Simulation summary

Within B1WC, Sr₂TeI₂ (No. 164) (+2% biaxial strain in the (0001) plane) is found to have a computed smallest direct gap of 4.149 eV.
SrAuSn (No. 129) was studied in GGA-PBEsol, where its lowest optical phonon at the zone centre (negative if imaginary) equals 24.78 cm⁻¹.
SrGeTe₂ (No. 166) was studied in rSCAN (remark: doubtful: it includes the strain energy of another functional's geometry), where its formation energy equals -0.9 eV per atom.
YSc₃As₃S (No. 38) was studied in HSE, where its computed band gap equals 0.0 eV.